r2SCAN+rVV10//rev-vdW-DF2 predicts that AlH3(ads) → AlH2(ads) + H(ads) on Al/Cu-terminated θ-CuAl2(101) (remark: this method puts whole depositions too far uphill) has a ΔE_rxn (species adsorbed separately) of -0.24 eV.

LAK ΔSCF on r2SCAN geometries gives an O atom (of a hydroxyl; neighbours Ga at 1.93 Å (which has 4 O), In at 2.16 Å (6 O); H at 0.979 Å; 0.98 Å from the defect) at interstitial H (charge -1; as a hydroxyl; nearest metals In at 2.5 Å, Ga at 2.6 Å, Ga at 2.6 Å, In at 3.0 Å and Ga at 3.2 Å) in amorphous InGaO_x (In/Ga = 1/5) (remark: a learned potential made the glass; metals trap two of the electrons, and in HSE06 such forms are almost never as stable as charge +1; without the cell's charged background, about 0.2 eV higher per unit of positive charge) an E_B(O 1s) − ⟨E_B(O 1s, defect-free film)⟩ of 1.02 eV.

rev-vdW-DF2 gives Si3H8 on CoSi2(111), Si termination, precovered with 3.4 (EtCp) per nm² (surface cell area 1.49 nm²) (remark: this method missed its lab check on clean surfaces; the layer has a lower arrangement that the search missed) a binding energy to the surface (negative if bound) of -0.45 eV.

r2SCAN on HSE06 geometries predicts that a pair made of a germanium substitutional on silicon and a boron substitutional on silicon (Ge(Si)–B(Si)) in β-Si3N4 (charge 0, spin 1/2, about Cs symmetry, nucleus: Ge with 4 N at 1.81 to 1.89 Å, part of the defect, 1.89 Å from the atom with the most spin) has a ⁷³Ge NQCC (eQV_zz/h) of 14.7 MHz and a Voronoi spin population of the atom of -0.006 electrons.

DD-PBE0 on HSE06 geometries gives Ga on Zr's site next to a vacancy of O in monoclinic ZrO2 (space group P21/c) (charge -2, spin 1/2, on the O site with 3 Zr at a mean 2.09 Å, about C1 symmetry, nucleus: Zr with 7 O at 2.09 to 2.27 Å, 3.36 Å from the atom with the most spin) (remark: hardly checked against measurements for such a metal; much of the isotropic part may be the PAW potential's error; the isotropic part is numerically unsure by about 3 MHz; the orbital term is left out, and may be large; the isotropic part lacks core polarization) a ⁹¹Zr isotropic hyperfine coupling constant of 14.8 MHz.

rev-vdW-DF2 gives substitutional Ir at the Zr site 4.6 Å below the Si-terminated ZrSi2(021) surface (axis convention c < a < b) an Ir z-coordinate relative to the top atoms of the clean slab (positive towards vacuum) of -4.69 angstrom, a distance of Ir from the ideal lattice position of 0.61 angstrom, a nearest-neighbor Ir–Si distance of 2.42 angstrom, a Bader charge of the iridium atom of -1.29 e and a maximum displacement of the host atoms of 0.22 angstrom.

PBEsol on r2SCAN geometries predicts that Nb migration by the interstitial mechanism in Ti2AlC (space group P63/mmc) (remark: not checked against measurements) has an activation energy for migration within the (001) plane of 0.52 eV, a transition-state solution energy of Nb, highest saddle, vs. elemental bulk Nb of 2.65 eV, a true interstitial energy above the ground-state configuration on a host lattice site of 0.23 eV and an activation energy for migration as a true interstitial, with no stop on a host atom's site of 0.86 eV.

DFT (r2SCAN) predicts that substitutional zirconium on an hafnium site in a-Hf41Si11N48 (mean of the per-site values) (remark: a learned potential made the glass) has a Zr Bader charge of 1.93 e, a volume assigned to zirconium by Bader partitioning of the charge density of 12.9 Å3, a magnetic moment of the zirconium atom, m(Zr) of 0 μ_B and a shortest Zr–X distance (X = any atom) of 2.15 angstrom.